Calculated properties

crystal  space group  case  functional  remark  result  experiment
Sc2SeTe2  R3m  +2.4% biaxial strain in the (0001) plane, other dimensions held  hybrid DFT (HSE06)  -  theoretical smallest direct gap 1.910 eV  -
TlAsP2Se6  P21  -  DFT (r2SCAN)  doubtful: it includes the strain energy of another functional's geometry  E_f -0.19 eV per atom  -
Lu2IrCo  P4/mmm  at 2.5 GPa  DFT (r2SCAN)  -  mean atomic volume 17.9 Å³ per atom  -
LaCdSbS  R-3m  -  MACE-MPA-0 (machine-learned potential)  -  elastic constant C44 6.41 GPa; Poisson's ratio (Voigt–Reuss–Hill average) 0.402; polycrystalline longitudinal sound velocity 3.219 km/s; transverse sound velocity v_t of the polycrystalline aggregate 1.304 km/s; Debye temperature Θ_D from the average sound velocity 143.1 K  -
FeMnO3  P21/m  at 12 GPa  MACE-MPA-0 (machine-learned potential)  -  mean atomic volume 10.1 Å³ per atom  -
Cr5Al2CN2  R-3m  -  DFT (r2SCAN)  not the ground state  net magnetic moment μ 0.89 μB per atom  -
Fe3InSn2  P6/mmm  at 12 GPa  PBEsol+DMFT  -  largest long-lived d-shell local moment in the paramagnetic state 1.318 μB; max. instantaneous d moment 2.039 μB; ratio of the quasiparticle effective mass to the band mass 3.338  -
PtIn2  I4/mcm  -  DFT (PBEsol)  -  K_0 111 GPa  -
AgCd2InS4  Cm  -  DFT (PBEsol)  -  optical absorption threshold at 10 per micron 2.648 eV; optical reflectance for 589 nm light 22.05 %; n(589 nm) 2.729; k (589 nm) 0.315; n(193 nm) 2.145; k (193 nm) 1.746  -
RuCu2O2F4  C2/m  on the lattice of RuAg2O2F4  DFT (r2SCAN)  -  optical absorption threshold at 10 per micron 0.802 eV; optical reflectance for 589 nm light 86.61 %; n(589 nm) 0.203; k (589 nm) 2.147; n(193 nm) 1.709; k (193 nm) 0.437  -
In4AgAl3  P4/mmm  -  hybrid DFT (HSE06)  -  density of states N(E) averaged over approximately E_F ± 0.2 eV 0.376 states/eV per atom; elastic constant C11 58.76 GPa; elastic constant C12 44.35 GPa; elastic constant C13 58.18 GPa; elastic constant C33 49.71 GPa; elastic constant C44 -3.48 GPa  -
CsInSe3  Cc  -  DFT (r2SCAN)  -  hole effective mass (harmonic mean over directions) 1.663 m_0  -
Ag3Rh3Cu6Al4  Cm  -  DFT (PBEsol)  -  density of states N(E) averaged over approximately E_F ± 0.4 eV 0.302 states/eV per atom  -
VHf2TaSi4  Pmmm  -  DFT (PBEsol)  -  mean atomic volume 15.5 Å³ per atom  -
C12H14N4O6Zn  P-1  at 1 GPa  SG4  -  m_e* 1.71 m_0  -
KBe4As3  P4/mmm  -  hybrid DFT (HSE06)  -  theoretical energy gap 1.03 eV  -
beta-Al2TiO5  Cmcm  +2.4% biaxial strain in the (001) plane  DFT (PBEsol)  -  mean atomic volume 10.5 Å³ per atom  -
C7H6N4S3  P-1  -  GW (G0W0 from PBEsol)  -  theoretical smallest direct gap 3.837 eV  -
Sc2SnSe  Cmcm  -  DFT (r2SCAN)  -  density of states N(E) averaged over approximately E_F ± 0.2 eV 0.518 states/eV per atom  -
CO2  P42/mnm  started as P41212  DFT-LDA  -  theoretical energy gap 6.51 eV  -
TiTaS2Te2  P3m1  -  vdW-DF2  -  mean atomic volume 26.3 Å³ per atom  -
NbV3Mo2Si2  Pmm2  +1% uniaxial strain along [010]  DFT (r2SCAN)  -  density of states N(E) averaged over approximately E_F ± 0.2 eV 0.613 states/eV per atom; elastic strain energy 1.584 meV atom⁻¹; uniaxial stress σ (positive in tension) 3.511 GPa  -
Sc4SiGe3  Cm  -  r²SCAN+D3(BJ)+SOC  doubtful: it includes the strain energy of another functional's geometry  E_f -0.94 eV per atom  -
La6TiNbBi10  P-31m  -  TM  doubtful: it includes the strain energy of another functional's geometry  E_f -0.83 eV per atom  -
La3Pt2N3P2  I4/mmm  on the lattice of La3Ni2N3P2  MS-PBEl  -  density of states N(E) averaged over approximately E_F ± 0.2 eV 0.331 states/eV per atom  -
BeTe  F-43m  -0.8% biaxial strain in the (111) plane  B3PW91  -  theoretical energy gap 3.04 eV  unstrained BeTe (F-43m): band gap = 2.8 eV (indirect)
CuOI  Pna21  -  r²SCAN+D3(BJ)  -  mean atomic volume 25.0 Å³ per atom  -
Cr5NiTe8  P2/m  -  PBEsol+DMFT  -  largest long-lived d-shell local moment in the paramagnetic state 3.444 μB; max. instantaneous d moment 3.667 μB  -
TaNb2N3  Immm  at 6 GPa  DFT (r2SCAN)  -  density of states N(E) averaged over approximately E_F ± 0.2 eV 0.432 states/eV per atom  -
NaCaLaBr6  P3  -  AM05  -  mean atomic volume 28.0 Å³ per atom  -
alpha-GeS  -  +1.8% shear strain between [010] and [001]  r²SCAN+rVV10  doubtful  m_e* 0.29 m_0  -
Ba3Sr2CaPd3Ag3  C2  -2% biaxial strain in the (100) plane  r²SCAN+rVV10  -  mean atomic volume 29.1 Å³ per atom  -